Calculated properties

r²SCAN+rVV10 predicts that In2Ga(3 1 2) (space group I4/mcm, No. 140) has a WF of 4.10 eV.

r2SCAN gives the (0001) surface of MnCo3Ge2 (space group P-3m1) a WF of 4.34 eV.

r2SCAN predicts that Zr4FePt(3 0 1) (space group I422, No. 97) has a WF of 3.54 eV.

r2SCAN gives Y2FeCo2(0 1 3) (space group Immm, No. 71) a WF of 3.46 eV.

r2SCAN gives W3B2(1 0 1) (space group Cmmm, No. 65) a WF of 4.95 eV.

r2SCAN gives MnFe8(3 3 2) (space group I4/mmm, No. 139) a WF of 4.06 eV.

r2SCAN predicts that SrGa2Al2(1 0 3) (space group I4/mmm, No. 139) has a WF of 3.91 eV.

r2SCAN predicts that AcHf2N3(1 0 3) (space group Immm, No. 71) has a WF of 2.78 eV.